| Formula | Space group | Method | r.m.s. amplitude of thermal vibration of S along the c-axis at T = 298 K [Å] | 298 K rms displacement ⟨u_⊥c²⟩^(1/2) of sulfur atoms [Å] |
|---|---|---|---|---|
| Ga<sub>2</sub>Mg<sub>2</sub>S<sub>4</sub>Se | P-3m1, trigonal | r²SCAN+rVV10 | 0.098 | 0.097 |